Computed values

formula; symmetry; system; method; result; observed
tetragonal VInSrO₄; I4mm, tetragonal; under 7.5 GPa; SCAN; "spin polarisation in the vicinity of the Fermi level 41.27 %; largest local spin magnetic moment μ_spin 1.268 μ_B"; -
fcc Ti; -; -; GGA-PBEsol; "electronic DOS in a window of about ±0.2 eV centered on the Fermi energy 1.639 states/eV per atom; Fermi velocity averaged over the Fermi surface 3.589 10⁵ m/s; G_Hill 38.31 GPa; E_Hill 103.4 GPa; C11 140.8 GPa; C12 102.0 GPa"; "Ti (P63/mmc): shear modulus 44.8 GPa (polycrystal, annealed); Ti (hcp, P63/mmc): Young's modulus 116 GPa"
Pb2MgS2Se; P-3m1; -; PET-OMat-S (machine-learned potential); lowest q = 0 optical phonon frequency ν_opt (minus sign if imaginary) 45.51 1/cm; -
GeBiGaS4; I-4m2; at 1.5 GPa; PET-OMat-S (machine-learned potential); average volume per atom 22 Å^3/atom; -